{"compound": "Hg₂ZnSTe₂", "space_group": "No. 8", "method": "Stillinger-Weber (force field)", "B_0 [GPa]": 54}